Simulation summary

Q: What does r2SCAN give for the (110) surface of chalcopyrite-type zinc silicon phosphide (3.8 Å thick film)?
A: The computed smallest direct gap is 1.744 eV.
Measurements on bulk ZnSiP2 (chalcopyrite, I-42d) find a smallest direct gap of 2.98 eV (A transition, pseudodirect material).

Task: estimate the PBE result for the (100) surface of Co₂HfSi₂ (space group #139) (7.4 Å thick film).
Answer: density of states within about 0.2 eV of the Fermi level 0.957 states/eV per atom

Task: estimate the PBE result for the (100) surface of LaLuS₃ (space group #11) (6.9 Å thick film).
Answer: electron affinity 3.2 eV

Q: What does PBE give for the (001) surface of Cu2NiSn (space group Cmcm) (6.5 Å film)?
A: The density of states within about 0.2 eV of the Fermi level is 0.569 states/eV per atom.